Simulation summary

compound & space group & functional & N(E) within ~0.4 eV of E$_F$ [states/eV per atom] \\
\hline
zirconium tin sulfide Zr$_3$SnS$_8$ & #44 & PBE+D3(BJ) & 0.223 \\